Ba2SbO2SBr (P21/m) | r2SCAN+rVV10 | E_f: -2.30 eV atom⁻¹
Mo2VBaO8 (P-3m1, no. 164) | r2SCAN+U | spin splitting between the valence band edges: 3.44 eV | opposite-spin conduction band edge above the CBM: 0.10 eV
IrMo3Nb4 (Pmmm, no. 47) | r2SCAN meta-GGA | Nb–Mo nearest-neighbor distance: 2.74 Å | Nb–Ir nearest-neighbor distance: 2.78 Å
InBiSe (Pnma, no. 62) | r2SCAN+rVV10 | In 5p PDOS per atom integrated over occupied states: 1.6 | Se 4p PDOS per atom integrated over occupied states: 4.5 | occupied Se 4p band center relative to the valence band maximum: -2.84 eV
K3Y3TiS8 (R-3m) | HSE06 hybrid DFT | computed smallest valence-to-conduction band separation at the same k-point: 2.27 eV | computed band gap in the presence of spin-orbit coupling: 2.24 eV
Ag8SiSe6 argyrodite (Pmn21, no. 31) | r2SCAN meta-GGA | electron DOS effective mass: 0.10 m_e | effective density of states for electrons at T = 300 K: 8.5e+17 per cm³ | CB1–CB2 separation: 1.38 eV | effective hole mass: 1.5 m_e | hole density-of-states effective mass: 2.9 m_e | valence band effective density of states Nv at 300 K: 1.2e+20 per cm³
AgCoPO4 (I-4) | r2SCAN+U | compression modulus: 79 GPa
VSnNaCl6 (P-31c, no. 163) | r2SCAN+U+rVV10 | magnetic moment per atom: 0.00 μB per atom
SnCaSrN (Cmcm, no. 63) | r2SCAN meta-GGA | width of the hyperbolic frequency range: 1.79 eV | mean imaginary dielectric constant ε₂ due to interband transitions at wavelengths of 800 to 2500 nm: 3.2
C12H12N2O5S (P-1, no. 2) | r2SCAN+rVV10 | Bader volume averaged over C sites: 10.3 Å3 | Bader volume averaged over H sites: 4.6 Å3 | Bader volume averaged over O sites: 17.3 Å3 | Bader volume averaged over N sites: 13.9 Å3 | Bader volume averaged over S sites: 3.7 Å3
ScMg2Ga (P4/mmm) | r2SCAN meta-GGA | E_f: -0.30 eV atom⁻¹
CuPtHf2 (P21/m, no. 11) | r2SCAN meta-GGA | DOS at EF with SOC: 0.57 per eV per atom | cohesive energy with SOC: 5.98 eV atom⁻¹
Y3Ru2Zn4 (C2/m) | r2SCAN meta-GGA | plasma energy: 3.03 eV | Fermi velocity vF (rms): 3.95 ×10⁵ m/s | product of electrical resistivity ρ and carrier mean free path λ: 22.5 ×10⁻¹⁶ Ω m² | smallest principal plasma frequency: 2.72 eV | maximum plasma frequency: 3.47 eV | ρλ along the most favorable axis: 17.7 ×10⁻¹⁶ Ω m²
PuBa2TlO6 (C2/m, no. 12) | r2SCAN+U | Bader volume averaged over Tl sites: 25.4 Å3 | Bader volume averaged over Ba sites: 25.4 Å3 | Bader volume averaged over Pu sites: 12.9 Å3 | Bader volume averaged over O sites: 15.2 Å3
SrMgPtZn2 (Imm2) | r2SCAN meta-GGA | Fermi-level DOS projected onto Sr 4d orbitals (per eV per Sr atom): 0.55 | Fermi-level DOS projected onto Pt 5d orbitals (per eV per Pt atom): 0.15 | Fermi-level DOS projected onto Zn 3d orbitals (per eV per Zn atom): 0.007
ScLuCs2S4 (P-3m1, no. 164) | r2SCAN+rVV10 | E_f: -2.06 eV atom⁻¹
half-Heusler GaPtTa | r2SCAN meta-GGA | shear modulus: 78.7 GPa | Young's modulus of elasticity: 208 GPa | Poisson ratio: 0.32 | ρ_calc: 13.6 g/cc | B: 194 GPa | universal anisotropic index: 0.58
MnAgO3 (Cmmm, no. 65) | HSE06 hybrid DFT | size of the largest magnetic moment inside any manganese atomic sphere: 2.68 Bohr magnetons | size of the largest magnetic moment inside any silver atomic sphere: 0.43 Bohr magnetons | size of the largest magnetic moment inside any oxygen atomic sphere: 0.35 Bohr magnetons
Al12Au7Ba2 (P-6, no. 174) | r2SCAN meta-GGA | average volume per atom: 19.2 A^3/atom
HgTlLiF4 (P21/m, no. 11) | r2SCAN+rVV10 shifted to the HSE06 gap | principal refractive index at 589 nm (3° from a): 1.81 | refractive index nb at 589 nm: 1.83 | refractive index n for 589 nm light polarised almost normal to the a–b plane: 1.87
Os2NpU3 (Cm, no. 8) | r2SCAN meta-GGA | (ρλ)_max (worst transport axis): 36.3 ×10⁻¹⁶ Ω m²
NiSiF6 (P-31c) | r2SCAN+U | ΔE to next VB (same spin): 0.00 eV
C4H8N12O6 (P21/c, no. 14) | r2SCAN+rVV10 | Bader volume averaged over C sites: 6.4 Å3 | Bader volume averaged over H sites: 2.8 Å3 | Bader volume averaged over O sites: 15.2 Å3 | Bader volume averaged over N sites: 11.6 Å3
Cu2Rh7Y3 (R-3m, no. 166) | r2SCAN meta-GGA | electric field gradient Vzz at Cu: -4.42 ×10²¹ V/m² | ηQ(Cu): 0.00 | Cu quadrupolar coupling constant CQ (absolute value): 23.5 MHz | highest Cu NQR frequency: 11.8 MHz
VCa2O4 (I-42d, no. 122) | r2SCAN+U | V 3d PDOS per atom integrated over occupied states: 3.0 | occupied V 3d band center relative to the valence band maximum: -4.11 eV | O 2p PDOS per atom integrated over occupied states: 5.1 | occupied O 2p band center relative to the valence band maximum: -4.08 eV
Ba3Y2MoO9 (C2/c) | r2SCAN meta-GGA | E_f: -3.19 eV atom⁻¹
demicheleite-(Br) (BiSBr) | r2SCAN + SOC | spin splitting ΔEVB: 0.00 meV | linear spin-splitting coefficient for holes: 0.00 eV Å | magnitude of the conduction-band spin splitting: 0.00 meV | conduction band spin splitting parameter αc: 0.00 eV Å
CrPbLi4O6 (C2, no. 5) | r2SCAN meta-GGA | electric field gradient Vzz at Pb: 16.1 ×10²¹ V/m² | ηQ(Pb): 0.58 | electric field gradient Vzz at Cr: -8.83 ×10²¹ V/m² | ηQ(Cr): 0.17 | Cr quadrupolar coupling constant CQ (absolute value): 32.0 MHz | highest Cr NQR frequency: 16.1 MHz
Zn4ScBa (P6/mmm, no. 191) | r2SCAN meta-GGA | plasma energy: 3.10 eV | Fermi velocity vF (rms): 4.39 ×10⁵ m/s | product of electrical resistivity ρ and carrier mean free path λ: 26.4 ×10⁻¹⁶ Ω m² | smallest principal plasma frequency: 1.28 eV | maximum plasma frequency: 3.69 eV | ρλ along the most favorable axis: 19.3 ×10⁻¹⁶ Ω m²
Ra2Pb3O8 (C2/m) | r2SCAN + SOC | spin splitting ΔEVB: 0.00 meV | linear spin-splitting coefficient for holes: 0.00 eV Å | magnitude of the conduction-band spin splitting: 0.00 meV | conduction band spin splitting parameter αc: 0.00 eV Å
Np3MnK4O12 (Im-3m, no. 229) | r2SCAN+U | Np 5f PDOS per atom integrated over occupied states: 3.6 | occupied Np 5f band center relative to the valence band maximum: -1.64 eV | O 2p PDOS per atom integrated over occupied states: 4.6 | occupied O 2p band center relative to the valence band maximum: -2.31 eV
Ni2CaSb2 (I4/mmm, no. 139) | HSE06 hybrid DFT | computed band-gap energy: 0.00 eV